Simulation summary

## hexagonal NbAgRu intermetallic in P6<sub>3</sub>/mmc, #194, same cell size and shape as NbCuAg
HSE06 hybrid DFT results
N(E) within ~0.2 eV of E<sub>F</sub>: 0.694 states/eV per atom

## tetragonal titanium cobalt silicide (TiCoSi) in P4/nmm, #129, 5 GPa
BEEF-vdW results
lowest zone-center optical phonon frequency (negative if imaginary): 168.0 1/cm

## orthorhombic WMo<sub>2</sub> intermetallic in Fmmm, #69
DFT (PBEsol) results
cell volume per atom: 15.5 Å³ per atom

## monoclinic AgBS<sub>2</sub> in C2/m, #12
DFT (PBEsol) results
remark: without LO-TO splitting
top zone-centre optical mode: 938 1/cm

## triclinic Cs<sub>2</sub>Sb<sub>2</sub>SeTe<sub>3</sub> in P1, #1
DFT (PBEsol) results
remark: doubtful: two programs disagree under PBEsol
hole conductivity effective mass (directional harmonic mean): 2.690 m0

## tetragonal silver mercury thallium telluride (AgHg<sub>2</sub>TlTe<sub>4</sub>) in I-42m, #121
PET-OMat-S+D3(BJ) (machine-learned potential) results
B<sub>0</sub>: 38 GPa

## cubic ZrAgCu<sub>4</sub> intermetallic in F-43m, #216
r2SCAN meta-GGA results
formation energy per atom: -0.16 eV atom⁻¹

## tetragonal Hf<sub>8</sub>Ir<sub>2</sub>AgAu intermetallic in I4/mmm, #139
mBEEF results
N(E) within ~0.4 eV of E<sub>F</sub>: 0.550 states/eV per atom
mixing enthalpy with respect to P4/mmm Hf<sub>4</sub>IrAu and P4/mmm Hf<sub>4</sub>IrAg: -1.432 meV/atom